compound & functional & remark & closest Mo contact distance at the base of the step [Å] & Bader atomic charge at the step foot [e] & absolute Hirshfeld spin moment at the foot of the step [Bohr magnetons] \\
\hline
single Zr adatom at a close-packed step of Mo(110) & r2SCAN+rVV10 & the slab's magnetism may be an artefact & 2.70 & 0.91 & 0.01 \\